| formula | space group | functional | remark | squared Drude plasma energy (along a) [eV²] | squared Drude plasma energy (along c) [eV²] |
|---|---|---|---|---|---|
| YNi2Si2 | I4/mmm | DFT (PBEsol) | not checked against measurements | 20.4 | 34.8 |